Calculated properties

Crystal & Case & Method & Remark & Standard deviation of the whole ESR pattern from In, Ga and H hyperfine splittings [mT] & Standard deviation of the whole ESR pattern from In, Ga and H hyperfine splittings (without the nucleus that adds most) [mT] & Participation ratio of the spin (as a share of a cell of about 170 atoms) \\
\hline
non-crystalline In–Ga–Zn oxide with [In]:[Ga]:[Zn] = 1:4:1 & O vacancy with one H 4.3 Å away (charge 0; as H on metal; the missing O was bonded to 3 Ga; the metals nearest to the vacant site are Ga at 1.7 Å, Zn at 2.0 Å, In at 2.1 Å, Ga at 3.1 Å and Zn at 3.4 Å) & LAK on r²SCAN geometries & not checked against measurements; a learned potential made the glass; this form is never the stable one in HSE06 & 110.0 & 73.9 & 0.042 \\
a-Ga-Zn-O (cation ratio Ga:Zn = 5:1) & O vacancy with one H 2.3 Å away (charge 0; as H on metal; the missing O was bonded to 3 Ga; the metals nearest to the vacant site are Ga at 1.8 Å, Ga at 2.0 Å, Ga at 2.2 Å, Ga at 3.1 Å and Zn at 3.4 Å) & r²SCAN & not checked against measurements; a learned potential made the glass; this form is never the stable one in HSE06 & 79.5 & 4.6 & 0.031 \\